tetragonal CuAgCl₂ (space group P4̄m2, tetragonal)
functional: PET-MAD-S 1.6+D3(BJ) (machine-learned potential)
frequency of the lowest Γ-point optical mode (negative values denote imaginary frequencies): -64.58 cm⁻¹

cubic CdMg₃O₄ (space group Pm3̄m, cubic), -1.5% equibiaxial strain in (111)
functional: DFT (PBE)
average electron effective mass: 0.26 m0

AgI-IV, +1.5% equibiaxial strain in (001)
functional: r2SCAN0
calculated E_gap: 3.2 eV
experiment: unstrained AgI (phase not stated): band gap 2.8 eV (298 K)

orthorhombic Na₂K₂GeSe₄ (space group Fddd, orthorhombic)
functional: DFT (PBE)
V/N: 32 A^3/atom

trigonal Sc₃Ga₅BAl₃N₁₂ (space group P31m, trigonal), -2% equibiaxial strain in (101̄0)
functional: PET-MAD-S 1.6 (machine-learned potential)
energy relative to the unstrained structure: 9.794 meV atom⁻¹
average in-plane stress (tensile positive): -6.917 GPa

Ge3Si (space group P3m1), +3.6% uniaxial strain along [11-20], other dimensions held
functional: DFT (PBEsol)
mean nearest-neighbour (NN) spacing: 2.442 Å
distance from germanium to the closest atom in its first coordination shell: 2.431 Å
maximum distance from Ge to its first-shell neighbors: 2.489 Å

rhombohedral Ti₂CoMgO₆ (space group R3, rhombohedral), under uniaxial strain of +2.4% in the [11̄00] direction
functional: PET-OMat-S (machine-learned potential)
energy relative to the unstrained structure: 3.971 meV atom⁻¹
uniaxial stress (tension positive): 4.998 GPa

WTaSe3Te (space group P3m1), -2.4% biaxial strain in the (0001) plane
functional: rev-vdW-DF2
V/N: 22 A^3/atom